Calculated properties

crystal & system & method & in-plane ⟨Y2D⟩ [N/m] \\
\hline
GaCl3 & sheet & r2SCAN & 35.20 \\